Calculated properties

- pristine Al-Sn bond near the interface of non-crystalline Al2O3 on SnO(001), 0.7 Å into the SnO from interface 1, total charge 0, reaction: Al-Sn + HF → Al-F + H-Sn: r²SCAN+rVV10 + harmonic transition-state theory (remark: one path at one site in one model; may include a change elsewhere in the stack; more than one step, with one saddle converged; the end differs between HSE06 and r2SCAN; only H's modes are counted, with one too many at the saddle; no tunnelling; not checked against measurements) kr,H/kr,D at 125 °C 1.2, kr,H/kr,D at 400 °C 1.1
- O vacancy close to the SiO2/Si0.25Ge0.75(001) interface, with unstrained Si0.25Ge0.75, 1.4 Å into the amorphous SiO2 from interface 1, total charge 0, reaction: Si-Si + H2 → Si-H + H-Si: r²SCAN + harmonic transition-state theory (remark: one path at one site in one model; the products have a lower arrangement; only H's modes are counted; no tunnelling; not checked against measurements) kr,H/kr,D at 125 °C 2.6, kr,H/kr,D at 400 °C 1.9